Computed values

DFT-HSE06 gives HfZr$_2$Ru$_3$Fe$_3$Si$_3$ (#44) a theoretical density of 9.242 g/cm3, an average nearest-neighbor distance of 2.606 Å, a cell parameter a of 4.265 Å, a lattice parameter b of 12.79 Å, a lattice constant c of 6.032 Å and an average bond length from Zr to its 8 closest atoms of 2.614 Å.
DFT-r2SCAN predicts that In$_5$P$_2$AsSb$_2$ (#160) has a theoretical density of 5.293 g/cm3, an average nearest-neighbor distance of 2.649 Å, a cell parameter a of 4.387 Å, a lattice constant c of 53.90 Å and an average In-site bond length (4 nearest neighbors) of 2.692 Å.
DFT-r2SCAN gives B20 RuGe (+0.5% axial strain in the [110] direction) a theoretical density of 10.07 g/cm3, an average nearest-neighbor distance of 2.449 Å, a shortest Ru–X distance (X in the first shell) of 2.446 Å, a distance from Ru to its farthest first-shell neighbor of 2.983 Å and an average transverse strain of -0.141 %.
DFT-r2SCAN predicts that MgScTi (#156) has a theoretical density of 3.046 g/cm3, an average nearest-neighbor distance of 3.000 Å, a cell parameter a of 3.098 Å, a lattice constant c of 7.684 Å and an average Ti-site bond length (12 nearest neighbors) of 3.065 Å.
DFT-PBEsol predicts that half-Heusler ScPdSb has a theoretical density of 7.285 g/cm3, an average nearest-neighbor distance of 2.724 Å, a cell parameter a of 6.292 Å and an average Sc-site bond length (4 nearest neighbors) of 2.724 Å.
DFT-HSE06 predicts that SnPb2SSeTe (Amm2) has a theoretical density of 7.126 g/cm3, an average nearest-neighbor distance of 2.890 Å, a cell parameter a of 6.183 Å, a lattice parameter b of 6.181 Å, a lattice constant c of 18.83 Å and an average bond length from Pb to its 6 closest atoms of 3.127 Å.
r2SCAN+D3(BJ) gives VO$_4$ (#15) a theoretical density of 3.314 g/cm3, an average nearest-neighbor distance of 1.532 Å, a cell parameter a of 10.85 Å, a lattice parameter b of 8.254 Å, a lattice constant c of 5.606 Å and a lattice angle β of the conventional cell of 113.4 deg.
DFT-r2SCAN gives Zr$_2$PdSi$_2$ (#12) a theoretical density of 6.746 g/cm3, an average nearest-neighbor distance of 2.557 Å and an average bond length from Pd to its 4 closest atoms of 2.435 Å.
DFT-HSE06 predicts that Cd3ZnO4 (P-43m) (+0.5% biaxial strain in the (110) plane) has a theoretical density of 6.387 g/cm3, an average nearest-neighbor distance of 2.073 Å, a shortest O–X distance (X in the first shell) of 1.999 Å, a distance from O to its farthest first-shell neighbor of 2.197 Å and a lattice strain Δd/d$_0$ of the (110) planes of -0.566 %.
DFT-r2SCAN gives Mn2FeSn (F-43m) a theoretical density of 7.918 g/cm3, an average nearest-neighbor distance of 2.686 Å, a cell parameter a of 6.202 Å and an average Sn-site bond length (8 nearest neighbors) of 2.686 Å.
DFT-r2SCAN gives CoPtNi$_2$ (#123) a theoretical density of 12.84 g/cm3, an average nearest-neighbor distance of 2.562 Å, a cell parameter a of 3.623 Å, a lattice constant c of 3.659 Å and an average Co-site bond length (12 nearest neighbors) of 2.571 Å.
r2SCAN+D3(BJ) predicts that palladium dioxide (PdO$_2$) (#164) has a theoretical density of 6.823 g/cm3, an average nearest-neighbor distance of 2.012 Å, a cell parameter a of 3.056 Å, a lattice constant c of 4.164 Å and an average Pd-site bond length (6 nearest neighbors) of 2.012 Å. In experiments on PdO2 (rutile, P42/mnm), the density is 7.44 g/cm³ (powder, pycnometric).
DFT-r2SCAN predicts that CuIn2BiSe2 (I-4m2) has a theoretical density of 6.332 g/cm3, an average nearest-neighbor distance of 2.605 Å, a cell parameter a of 4.401 Å, a lattice constant c of 17.88 Å and an average Bi-site bond length (4 nearest neighbors) of 2.849 Å.
DFT-r2SCAN gives Ba$_2$AgO$_2$Br (#166) a theoretical density of 5.056 g/cm3, an average nearest-neighbor distance of 2.442 Å, a cell parameter a of 4.274 Å, a lattice constant c of 30.80 Å and an average Ag-site bond length (2 nearest neighbors) of 2.025 Å.
DFT-r2SCAN gives CGe (#24) a theoretical density of 5.781 g/cm3, an average nearest-neighbor distance of 1.848 Å, a cell parameter a of 4.470 Å, a lattice parameter b of 4.712 Å, a lattice constant c of 9.236 Å and an average C-site bond length (4 nearest neighbors) of 1.848 Å.
DFT-r2SCAN predicts that BeCuAgSnTe4 (I-4) has a theoretical density of 5.870 g/cm3, an average nearest-neighbor distance of 2.571 Å, a cell parameter a of 6.074 Å, a lattice constant c of 12.41 Å, an average bond length from Cu to its 4 closest atoms of 2.566 Å and an average bond length from Ag to its 4 closest atoms of 2.751 Å.
DFT-r2SCAN gives BaPdP (#194) a theoretical density of 6.234 g/cm3, an average nearest-neighbor distance of 2.755 Å, a cell parameter a of 4.209 Å, a lattice constant c of 9.540 Å and an average Pd-site bond length (3 nearest neighbors) of 2.430 Å.
DFT-r2SCAN gives BeHgMg$_2$Te$_4$ (#160) a theoretical density of 5.094 g/cm3, an average nearest-neighbor distance of 2.675 Å, a cell parameter a of 4.430 Å, a lattice constant c of 44.22 Å and an average first-shell bond length around the Te site of 2.728 Å.
DFT-PBEsol gives MgRuSi$_2$O$_6$ (#12) a theoretical density of 4.405 g/cm3, an average nearest-neighbor distance of 1.755 Å, a cell parameter a of 9.904 Å, a lattice parameter b of 4.902 Å, a lattice constant c of 4.617 Å and a lattice angle β of the conventional cell of 111.0 deg.
DFT-r2SCAN gives Zn$_4$SeS$_3$Br$_4$ (#1) a theoretical density of 4.139 g/cm3, an average nearest-neighbor distance of 2.321 Å, a cell parameter a of 6.246 Å, a lattice parameter b of 6.627 Å, a lattice constant c of 7.681 Å and an average Br-site bond length (2 nearest neighbors) of 2.477 Å.
DFT-r2SCAN gives SiSSe (#24) a theoretical density of 3.153 g/cm3, an average nearest-neighbor distance of 2.192 Å, a cell parameter a of 5.622 Å, a lattice parameter b of 5.828 Å, a lattice constant c of 8.946 Å and an average Si-site bond length (4 nearest neighbors) of 2.214 Å. In the lab, SiSSe (phase not stated) shows a density of 2.67 g/cm³ (orthorhombic, shock-synthesised, X-ray density).
DFT-r2SCAN gives SiGe (#160) a theoretical density of 3.926 g/cm3, an average nearest-neighbor distance of 2.399 Å, a cell parameter a of 3.917 Å, a lattice constant c of 67.34 Å and an average Ge-site bond length (4 nearest neighbors) of 2.401 Å.
DFT-HSE06 predicts that CaLa$_2$TiO$_6$ (#12) has a theoretical density of 5.674 g/cm3, an average nearest-neighbor distance of 2.069 Å, a cell parameter a of 9.887 Å, a lattice parameter b of 5.708 Å, a lattice constant c of 5.753 Å and a lattice angle β of the conventional cell of 123.7 deg.
DFT-r2SCAN gives InAl2BP4 (R3m) a theoretical density of 3.213 g/cm3, an average nearest-neighbor distance of 2.249 Å, a cell parameter a of 3.798 Å, a lattice constant c of 37.67 Å and an average first-shell bond length around the P site of 2.315 Å.
DFT-r2SCAN predicts that InGaAl4N4P2 (Cm, #8) has a theoretical density of 3.938 g/cm3, an average nearest-neighbor distance of 2.016 Å, a cell parameter a of 18.09 Å, a lattice parameter b of 3.407 Å, a lattice constant c of 5.939 Å and a lattice angle β of the conventional cell of 108.9 deg.
r2SCAN+D3(BJ) predicts that In2Ga2TeSeS2 (Cm, #8) has a theoretical density of 4.850 g/cm3, an average nearest-neighbor distance of 2.447 Å, a cell parameter a of 16.87 Å, a lattice parameter b of 3.889 Å, a lattice constant c of 6.713 Å and a lattice angle β of the conventional cell of 95.83 deg.
DFT-r2SCAN gives InSc$_2$AlSb$_4$ (#160) a theoretical density of 4.391 g/cm3, an average nearest-neighbor distance of 2.779 Å, a cell parameter a of 4.539 Å, a lattice constant c of 45.70 Å and an average Sc-site bond length (4 nearest neighbors) of 2.838 Å.
DFT-r2SCAN predicts that Hg$_2$Zn$_2$S$_3$Te (#156) has a theoretical density of 6.340 g/cm3, an average nearest-neighbor distance of 2.458 Å, a cell parameter a of 4.075 Å, a lattice constant c of 13.77 Å and an average Hg-site bond length (4 nearest neighbors) of 2.626 Å.
DFT-HSE06 gives RbNaAg$_4$Au$_2$S$_4$ (#12) a theoretical density of 5.022 g/cm3, an average nearest-neighbor distance of 2.544 Å, a cell parameter a of 15.87 Å, a lattice parameter b of 5.727 Å, a lattice constant c of 10.74 Å and a lattice angle β of the conventional cell of 134.0 deg.
DFT-r2SCAN gives GaSe (Pnnm) a theoretical density of 4.694 g/cm3, an average nearest-neighbor distance of 2.452 Å, a cell parameter a of 5.893 Å, a lattice parameter b of 9.300 Å, a lattice constant c of 3.839 Å and an average Ga-site bond length (4 nearest neighbors) of 2.456 Å. When GaSe (hexagonal, P63/mmc) is measured, the density is 5.03 g/cm³.
DFT-r2SCAN gives NaK$_3$TiS$_4$ (#215) a theoretical density of 1.302 g/cm3, an average nearest-neighbor distance of 2.737 Å, a cell parameter a of 7.390 Å and an average K-site bond length (4 nearest neighbors) of 3.021 Å.
DFT-r2SCAN gives MgHg$_2$BeZn$_2$S$_6$ (#8) a theoretical density of 4.990 g/cm3, an average nearest-neighbor distance of 2.306 Å, a cell parameter a of 20.36 Å, a lattice parameter b of 3.855 Å, a lattice constant c of 6.424 Å and a lattice angle β of the conventional cell of 90.05 deg.